Calculated properties

At the HSE06 level, CuSrSbOSe2 (space group P2_1/m, no. 11) shows an electronic permittivity of 8.59, a refractive index of 2.93, a birefringence of 0.953, a reflectance below the gap of 0.241 and an electronic polarisability of 21.8 Å³ per formula unit.
At the r²SCAN+rVV10 level, Al2BaTe2Se2 (space group Cccm, no. 66) (T = 600 K) shows a median speed (heat carriers along the worst direction) of 1.3 km/s and a median lifetime (heat carriers along the worst direction) of 6.0 ps.
According to HSE06 with spin–orbit coupling, AgCoS2 (space group R-3m) has a undoped Seebeck coefficient (a, 600 K) of -287 μV/K, a undoped Seebeck coefficient (a, 900 K) of -203 μV/K, a undoped Seebeck coefficient (c, 600 K) of -648 μV/K and a undoped Seebeck coefficient (c, 900 K) of -524 μV/K.
At the r²SCAN+rVV10 level, Ge2O3 (space group R-3, no. 148) shows a highest phonon frequency of 736 cm-1, a highest longitudinal phonon frequency at gamma of 736 cm-1, a mean phonon frequency of 385 cm-1, a Debye temperature of the mean phonon frequency of 739 K, a widest phonon gap of 33 cm-1 and a zero point energy of 71.7 meV/atom.